Sc2Zr3N4 (P-3m1)
functional: LDA
formation energy from the elements: -2.04 eV atom⁻¹

CuSbSn (R3̄m)
functional: SOGGA11
atomic volume: 23.6 Å3/atom

BaF₂ (P4/nmm), -1.5% uniaxial strain along [110], other dimensions held
functional: PBEsol
strain energy per atom: 0.906 meV atom⁻¹
uniaxial tensile stress (negative in compression): -1.129 GPa

SbSeI (Pnma)
functional: rev-vdW-DF2
theoretical VBM–CBM gap: 1.26 eV
measured: band gap = 1.7 eV (single crystal, indirect)

Mg₄CdSnS₆ (P2/m)
functional: PBEsol
formation energy from the elements: -1.13 eV atom⁻¹

C₈H₈OSe₂ (P1̄), at 2 GPa
functional: r2SCAN+rVV10
reciprocal of the direction-averaged inverse hole effective mass: 2.052 mₑ

ordered MgS₀.₅Te₀.₅ (I4̄2d)
functional: LDA
atomic volume: 27.1 Å3/atom

ordered In₀.₅Ga₂.₅BP₄ (R3m), -1.6% uniaxial strain along [0001]
functional: r2SCAN
atomic volume: 18.6 Å3/atom

NiFe₃O₆ (Cmmm), -4.5% uniaxial strain along [001]
functional: HSE06
remark: doubtful: the k-mesh, or the interpolation on it, may be too coarse
net magnetization: 0.54 μB/atom

EuCa₆ (R3̄), +2.4% biaxial strain in the (0001) plane, other dimensions held
functional: PBEsol
average distance from each atom to its closest neighbor: 3.715 Å
minimum distance from Eu to its nearest neighbors: 3.715 Å
longest Eu–X distance (X = first-shell neighbor): 3.810 Å

Sr₂RhFeGe₂ (P4̄m2), on the lattice of Sr2RhFeSi2
functional: GAM
net magnetization: 0.42 μB/atom

Sr₃TaN₃ (Cmcm)
functional: DD-PBE0
theoretical direct gap Eg,dir: 1.885 eV

Ir₃PtCu (R3m), at 2.5 GPa
functional: SevenNet-l3i5 (machine-learned potential)
atomic volume: 14.2 Å3/atom

ordered WSTe₀.₅Se₀.₅ (Imm2)
functional: HSE06
theoretical VBM–CBM gap: 0.00 eV

BeCu₂SiTeSe₃ (Cm)
functional: PBEsol
E − E(P1 order, 67% unlike pairs): 30.29 meV atom⁻¹

CrPt₂Al₄ (R3̄m)
functional: mBEEF
electronic density of states near the Fermi level (within about 0.4 eV): 0.186 states/eV per atom
max. atomic spin moment ms: 3.276 Bohr magnetons